DFT results

Pt6Mn5Cu (C2/m) by GGA-PBEsol (remark: not the ground state) => lowest Γ-point phonon frequency excluding acoustic modes (imaginary reported as negative) 62.45 cm-1
K2CaPbI6 (Fm-3m) by HSE => mean atomic volume 49.0 Å³/atom
Mn$_3$Ge (Pm$\bar{3}$m), ε_[001] = +1.5%, uniaxial by WC => orbital part of the moment on the most strongly magnetic element 0.022 μ_B, E(ε) − E(0) 0.650 meV atom⁻¹, uniaxial tensile stress (negative in compression) 1.351 GPa
Ti4NiAu3 (P4/mmm) by MACE-MPA-0 (machine-learned potential) => C44 63.64 GPa, Poisson's ratio from the Hill-averaged bulk and shear moduli 0.386, polycrystalline longitudinal elastic wave velocity v$_l$ 4.031 km/s, S-wave velocity of the polycrystalline material 1.740 km/s, Θ$_D$ (elastic) 231.1 K
TaTiMn4B2 (Amm2), +1.6% uniaxial strain along [100] by CHGNet 0.3.0 (machine-learned potential) (remark: doubtful: it relaxed to a cell whose proportions differ from the given one's by over 8%) => mean atomic volume 10.8 Å³/atom
Nb$_3$B$_4$ (Immm), +1.6% (010) biaxial strain by PET-MAD-S 1.6 (machine-learned potential) => E(ε) − E(0) 8.269 meV atom⁻¹, mean in-plane normal stress in the tension-positive convention 7.889 GPa
PtPd$_2$NiGe$_4$ (Pm), ε_[001] = +1.5%, uniaxial by SOGGA => mean atomic volume 15.1 Å³/atom
Be$_2$CdZnSe$_4$ (I$\bar{4}$2m) by r²SCAN => mean atomic volume 21.2 Å³/atom
tetragonal K2BaPtO4 (potassium barium platinum oxide) (I-4m2, no. 119) by GGA-PBEsol => mean atomic volume 17.0 Å³/atom
Hf2Sn (P63/mmc) by GGA-PBEsol => C33 254.4 GPa, C44 46.85 GPa, Poisson's ratio from the Hill-averaged bulk and shear moduli 0.294, polycrystalline longitudinal elastic wave velocity v$_l$ 3.981 km/s, S-wave velocity of the polycrystalline material 2.149 km/s, Θ$_D$ (elastic) 259.5 K
Na$_3$BrI$_2$ (Cm), Cm-ordered, unlike-pair fraction 50% by GGA-PBEsol => mean atomic volume 40.5 Å³/atom
Ga$_4$AlP$_5$ (R3m), +0.8% (0001) biaxial strain by GGA-PBEsol => directional harmonic mean hole mass ⟨1/m$_h$*⟩⁻¹ 0.247 mₑ, E(ε) − E(0) 1.418 meV atom⁻¹, mean in-plane normal stress in the tension-positive convention 1.521 GPa
CoPd7 (Fm-3m) by SevenNet-0 (machine-learned potential) => mean atomic volume 15.0 Å³/atom
TaSnSi$_6$C$_4$Ge$_4$ (Amm2) by r²SCAN => mean atomic volume 15.8 Å³/atom
MoReSe$_2$Te$_2$ (P$\bar{6}$m2) by r²SCAN (remark: doubtful: it includes the strain energy of another functional's geometry) => formation energy from the elements -0.21 eV per atom
BaNiF$_6$ (R$\bar{3}$m), +4.5% (0001) biaxial strain by r²SCAN => theoretical band-gap energy 2.11 eV